DFT results

Task: estimate the PET-MAD-S 1.6 (machine-learned potential) result for neutral H_i in Pd2Sc3Ge4 (C2/m) (27-atom supercell, referenced to the pure elements).
Answer: defect formation energy 0.5 eV

Q: What does PBEsol+D3 give for neutral V_Cl in AgLuCs2Cl6 (Fm-3m) (40-atom supercell, referenced to the pure elements) (remark: doubtful: it includes the strain energy of another functional's geometry)?
A: The defect formation energy is 4.2 eV.

Task: estimate the BEEF-vdW result for neutral V_As in NbBaAs (P4/nmm) (48-atom supercell, referenced to the pure elements) (remark: doubtful: it includes the strain energy of another functional's geometry).
Answer: defect formation energy 4.2 eV

Task: estimate the r²SCAN+SOC result for neutral V_Ga (site 3 of 4) in Ga8PAs7 (Cmm2) (32-atom supercell, referenced to the pure elements) (remark: doubtful: it includes the strain energy of another functional's geometry).
Answer: defect formation energy 4.0 eV

Q: What does hybrid DFT (HSE06) give for neutral V_Al in a sheet of AlNaP2Se6 (40-atom supercell, referenced to the pure elements) (remark: doubtful: it includes the strain energy of another functional's geometry)?
A: The defect formation energy is 5.8 eV.

Task: estimate the PET-OMat-S (machine-learned potential) result for a neutral Ti vacancy in TiIrCo2 (P4/mmm) (32-atom cell, from the pure elements).
Answer: defect formation energy 4.4 eV

Task: estimate the DFT (r2SCAN) result for neutral Ga_As (site 2 of 4) in GaIn7P2As6 (Pmm2) (32-atom supercell, referenced to the pure elements) (remark: doubtful).
Answer: defect formation energy 2.1 eV

Task: estimate the BEEF-vdW result for a neutral Te vacancy (site 1 of 3) in TaW3S5Te3 (Pm) (24-atom cell, from the pure elements) (remark: doubtful: it includes the strain energy of another functional's geometry).
Answer: defect formation energy 2.0 eV

Q: What does DFT-PBEsol give for neutral V_Si in PtNb2Si2 (P4/mbm) (30-atom supercell, referenced to the pure elements)?
A: The defect formation energy is 2.0 eV.

Q: What does r²SCAN+D3(BJ) give for neutral V_Ga (8-fold site) in Ga9Cu2Ca3 (C2/m) (28-atom supercell, referenced to the pure elements)?
A: The defect formation energy is 1.4 eV.

Task: estimate the LAK result for neutral V_Ir in NiIrSi (P4/nmm) (24-atom supercell, referenced to the pure elements) (remark: doubtful: it includes the strain energy of another functional's geometry).
Answer: defect formation energy 0.4 eV

Q: What does PET-OMat-S (machine-learned potential) give for neutral N_i in InNb (I4/mmm) (24-atom supercell, Nb-rich conditions)?
A: The defect formation energy is -0.7 eV.

Task: estimate the r²SCAN+D3(BJ) result for neutral O_i in GaSc3Y2N6 (C2/m) (36-atom supercell, referenced to the pure elements) (remark: doubtful: it includes the strain energy of another functional's geometry).
Answer: defect formation energy -0.8 eV

Q: What does DFT-PBEsol give for neutral Pt_Mg in Pt2Mg (I41/amd) (24-atom supercell, Mg-rich conditions)?
A: The defect formation energy is 2.4 eV.

Q: What does DFT-PBEsol give for neutral Fe_Ni in Ni3Co3Fe (P63/m) (28-atom supercell, referenced to the pure elements)?
A: The defect formation energy is 0.5 eV.

Q: What does LAK give for neutral V_H in Ba8Sb4OH2 (I4/mmm) (30-atom supercell, referenced to the pure elements) (remark: doubtful: it includes the strain energy of another functional's geometry)?
A: The defect formation energy is 1.1 eV.